Calculated properties

- substrate-free HfO2 film 6 cation layers thick, cut parallel to the (001) plane of the monoclinic P21/c crystal, 2×1 cell, bare, doped with 1 La for Hf and 1 F for O per 53 Å² cell, dopants in the outermost cation layer: one-shot HSE06 on r2SCAN+rVV10 orbitals and geometries (remark: not checked against measurements) energy of solution of La from hexagonal La2O3 and HF, releasing monoclinic HfO2 and H2O -2.844 eV per La